Within PBEsol, HfTaFe4 (P63mc, No. 186) is found to have a net spin moment of 0.94 Bohr magnetons per atom.